derived from AMSET without the carriers' screening of phonons (r²SCAN's bands fitted to HSE06's, with spin-orbit coupling), and from the phonons' Boltzmann equation (r²SCAN) predicts that MgCd2ZnSb4 (magnesium cadmium zinc antimonide) (Pc) (temperature: 300) has a figure of merit zT at 600 K and optimal electron doping, with κ_l scaled from its 300 K value of 2.22.
Boltzmann equation in the hybrid HSE06, with Sr's mass set to 40.1 gives SrCaS2 (strontium calcium sulfide) (R-3m) (temperature: 300, mass of: Sr, mass: 40.1) a coherence fraction κ_C/κ_L at room temperature (HSE06 phonon BTE, one element's mass changed) of 1.13 %, a Γ_4ph/Γ_total of heat-carrying modes (300 K, BTE, HSE06, modified mass for one element) of 18.5 %, a MFP above which phonons carry half of the heat at room temperature (HSE06 Boltzmann transport, mass of one element altered) of 32.9 nm, a lattice thermal conductivity along the a axis at room temperature from the Boltzmann transport equation using HSE06, with the mass of one element altered of 16.56 W/m·K, a b-axis lattice thermal conductivity κ_lat at room temperature with mass substitution on one element (HSE06, phonon BTE) of 16.56 W/m·K and a κ_ph parallel to c at room temperature from the Peierls–Boltzmann equation at the HSE06 level, with one element assigned a different mass of 17.48 W/m·K.
r2SCAN gives Zr2MnNi3Sb3 (zirconium manganese nickel antimonide) (Imm2) a ΔE_f of -0.63 eV atom⁻¹.
HSE06 predicts that Be3PoTe2 (Cmc2_1) has a calculated E_g of 2.69 eV.
phonons at Γ and the response to a field (r²SCAN+rVV10) gives MgAs4 (magnesium arsenide) (P4_12_12) (temperature: 900, bands: hse06, carriers: electrons, doping: 19) a total (electronic + ionic) dielectric constant passed to AMSET of 14.4 and a ħω_po of 24 meV.
r²SCAN+U+rVV10 predicts that TaV3O6 (tantalum vanadium oxide) (R3) has an elastic shear modulus of 91 GPa and a tensile modulus of 236 GPa.
r²SCAN+U predicts that lanthanum chromate(V) (LaCrO4) (I4_1/amd) has a maximum local magnetic moment of 0.75 μ_B, a magnetization of 0.00 T and a min(E_non-FM) − E_FM of -9 meV per magnetic atom.
strained cells' levels (r²SCAN, without spin-orbit coupling) predicts that MgCdSb4 (F222) (temperature: 900, bands: hse06, carriers: electrons, doping: 19) has a conduction-band deformation potential of 3.3 eV.